DFT results

orthorhombic SrLaCu4 (Pmmm) by r2SCAN meta-GGA => absorption cross section per unit volume of a small sphere in water from 400 to 700 nm 25 μm²/μm³, absorption cross section per unit volume of a small sphere in water from 700 to 1350 nm 5.4 μm²/μm³
MgTiPtGa (F-43m) by r2SCAN meta-GGA => absorption cross section per unit volume of a small sphere in water from 400 to 700 nm 14 μm²/μm³, absorption cross section per unit volume of a small sphere in water from 700 to 1350 nm 5.7 μm²/μm³
hexagonal Ca3Zn4P2 (P-62m) by r2SCAN meta-GGA => absorption cross section per unit volume of a small sphere in water from 400 to 700 nm 12 μm²/μm³, absorption cross section per unit volume of a small sphere in water from 700 to 1350 nm 2.5 μm²/μm³
Hf3Nb2Ga3 (P63/mcm) by r2SCAN meta-GGA => absorption cross section per unit volume of a small sphere in water from 400 to 700 nm 14 μm²/μm³, absorption cross section per unit volume of a small sphere in water from 700 to 1350 nm 4.1 μm²/μm³
cubic Sc4Ir7Ge6 (Im-3m) by r2SCAN meta-GGA => absorption cross section per unit volume of a small sphere in water from 400 to 700 nm 7.4 μm²/μm³, absorption cross section per unit volume of a small sphere in water from 700 to 1350 nm 2.5 μm²/μm³
orthorhombic NaAuGe (Imm2) by r2SCAN meta-GGA => absorption cross section per unit volume of a small sphere in water from 400 to 700 nm 15 μm²/μm³, absorption cross section per unit volume of a small sphere in water from 700 to 1350 nm 7.5 μm²/μm³
NiAuS2 (P63/mmc) by r2SCAN meta-GGA => absorption cross section per unit volume of a small sphere in water from 400 to 700 nm 15 μm²/μm³, absorption cross section per unit volume of a small sphere in water from 700 to 1350 nm 6.9 μm²/μm³
hexagonal Hf6NiBi2 (P-62m) by r2SCAN meta-GGA => absorption cross section per unit volume of a small sphere in water from 400 to 700 nm 14 μm²/μm³, absorption cross section per unit volume of a small sphere in water from 700 to 1350 nm 4.5 μm²/μm³
rhombohedral YSc2 (R-3m) by r2SCAN meta-GGA => absorption cross section per unit volume of a small sphere in water from 400 to 700 nm 20 μm²/μm³, absorption cross section per unit volume of a small sphere in water from 700 to 1350 nm 5.2 μm²/μm³
Ca2Au4Zn5 (Fmmm) by r2SCAN meta-GGA => absorption cross section per unit volume of a small sphere in water from 400 to 700 nm 23 μm²/μm³, absorption cross section per unit volume of a small sphere in water from 700 to 1350 nm 4.7 μm²/μm³
rhombohedral Ba8PdPt3 (R-3m) by r2SCAN+rVV10 => absorption cross section per unit volume of a small sphere in water from 400 to 700 nm 32 μm²/μm³, absorption cross section per unit volume of a small sphere in water from 700 to 1350 nm 12 μm²/μm³
HfPo (P63/mmc) by r2SCAN meta-GGA => absorption cross section per unit volume of a small sphere in water from 400 to 700 nm 14 μm²/μm³, absorption cross section per unit volume of a small sphere in water from 700 to 1350 nm 4.5 μm²/μm³
tetragonal MgCoRh2N (P4/mmm) by r2SCAN meta-GGA => absorption cross section per unit volume of a small sphere in water from 400 to 700 nm 22 μm²/μm³, absorption cross section per unit volume of a small sphere in water from 700 to 1350 nm 4.2 μm²/μm³
monoclinic Mg6IrZn5 (P2/m) by r2SCAN meta-GGA => absorption cross section per unit volume of a small sphere in water from 400 to 700 nm 11 μm²/μm³, absorption cross section per unit volume of a small sphere in water from 700 to 1350 nm 2.3 μm²/μm³
tetragonal Ag5ZnGa (P4/mmm) by r2SCAN meta-GGA => absorption cross section per unit volume of a small sphere in water from 400 to 700 nm 32 μm²/μm³, absorption cross section per unit volume of a small sphere in water from 700 to 1350 nm 1.2 μm²/μm³
monoclinic MgHfNb2N4 (P2/m) by r2SCAN meta-GGA => absorption cross section per unit volume of a small sphere in water from 400 to 700 nm 33 μm²/μm³, absorption cross section per unit volume of a small sphere in water from 700 to 1350 nm 4.0 μm²/μm³
orthorhombic Pd4PtIn (Cmmm) by r2SCAN meta-GGA => absorption cross section per unit volume of a small sphere in water from 400 to 700 nm 18 μm²/μm³, absorption cross section per unit volume of a small sphere in water from 700 to 1350 nm 3.6 μm²/μm³
orthorhombic Ba2PdGe3 (Fmmm) by r2SCAN meta-GGA => absorption cross section per unit volume of a small sphere in water from 400 to 700 nm 14 μm²/μm³, absorption cross section per unit volume of a small sphere in water from 700 to 1350 nm 8.0 μm²/μm³
monoclinic Y2CuAl2 (C2/m) by r2SCAN meta-GGA => absorption cross section per unit volume of a small sphere in water from 400 to 700 nm 24 μm²/μm³, absorption cross section per unit volume of a small sphere in water from 700 to 1350 nm 6.0 μm²/μm³
rhombohedral Y8AsP4S3 (R-3m) by r2SCAN meta-GGA => absorption cross section per unit volume of a small sphere in water from 400 to 700 nm 8.5 μm²/μm³, absorption cross section per unit volume of a small sphere in water from 700 to 1350 nm 24 μm²/μm³
CsCl-type NpAs (Pm-3m) by r2SCAN meta-GGA => absorption cross section per unit volume of a small sphere in water from 400 to 700 nm 15 μm²/μm³, absorption cross section per unit volume of a small sphere in water from 700 to 1350 nm 8.2 μm²/μm³
tetragonal Y3Ge2 (P4/mbm) by r2SCAN meta-GGA => absorption cross section per unit volume of a small sphere in water from 400 to 700 nm 16 μm²/μm³, absorption cross section per unit volume of a small sphere in water from 700 to 1350 nm 6.0 μm²/μm³
tetragonal La3ScIn12 (P4/mmm) by r2SCAN meta-GGA => absorption cross section per unit volume of a small sphere in water from 400 to 700 nm 17 μm²/μm³, absorption cross section per unit volume of a small sphere in water from 700 to 1350 nm 3.3 μm²/μm³
IrGa (C2/m) by r2SCAN meta-GGA => absorption cross section per unit volume of a small sphere in water from 400 to 700 nm 13 μm²/μm³, absorption cross section per unit volume of a small sphere in water from 700 to 1350 nm 6.7 μm²/μm³
tetragonal Ba2Pd3AgGa4 (P-4m2) by r2SCAN meta-GGA => absorption cross section per unit volume of a small sphere in water from 400 to 700 nm 32 μm²/μm³, absorption cross section per unit volume of a small sphere in water from 700 to 1350 nm 4.5 μm²/μm³
orthorhombic Sc5Ni4Ge4Si2 (Immm) by r2SCAN meta-GGA => absorption cross section per unit volume of a small sphere in water from 400 to 700 nm 13 μm²/μm³, absorption cross section per unit volume of a small sphere in water from 700 to 1350 nm 4.8 μm²/μm³
cubic MgGa5O8 (F-43m) by r2SCAN meta-GGA => absorption cross section per unit volume of a small sphere in water from 400 to 700 nm 10 μm²/μm³, absorption cross section per unit volume of a small sphere in water from 700 to 1350 nm 23 μm²/μm³
monoclinic CaNi3P2 (C2/m) by r2SCAN meta-GGA => absorption cross section per unit volume of a small sphere in water from 400 to 700 nm 21 μm²/μm³, absorption cross section per unit volume of a small sphere in water from 700 to 1350 nm 5.7 μm²/μm³
hexagonal NbMnB4 (P6/mmm) by r2SCAN meta-GGA => absorption cross section per unit volume of a small sphere in water from 400 to 700 nm 16 μm²/μm³, absorption cross section per unit volume of a small sphere in water from 700 to 1350 nm 5.9 μm²/μm³
orthorhombic CuZn2Ga (Pmmn) by r2SCAN meta-GGA => absorption cross section per unit volume of a small sphere in water from 400 to 700 nm 6.5 μm²/μm³, absorption cross section per unit volume of a small sphere in water from 700 to 1350 nm 2.9 μm²/μm³
rhombohedral Ba3Rh6PtB2 (R-3m) by r2SCAN meta-GGA => absorption cross section per unit volume of a small sphere in water from 400 to 700 nm 19 μm²/μm³, absorption cross section per unit volume of a small sphere in water from 700 to 1350 nm 5.9 μm²/μm³
cubic Sc6Ga2CO (Fm-3m) by r2SCAN meta-GGA => absorption cross section per unit volume of a small sphere in water from 400 to 700 nm 13 μm²/μm³, absorption cross section per unit volume of a small sphere in water from 700 to 1350 nm 3.1 μm²/μm³